amorphous In2O3, O atom (bonded to 3 In; 3.23 Å from the defect) at an O vacancy with one H 2.6 Å away (charge -1; as H on metal; the missing O was bonded to 4 In; the metals nearest to the vacant site are In at 1.8 Å, In at 2.1 Å, In at 2.3 Å, In at 3.0 Å and In at 3.9 Å) by r2SCAN (remark: such values missed their lab check; a learned potential made the glass; it may ionize in a larger cell; metals trap two of the electrons, and in HSE06 such forms are almost never as stable as charge +1) -> ¹⁷O quadrupole coupling constant (C_Q) 3.90 MHz, asymmetry η_Q of the quadrupole coupling tensor 0.48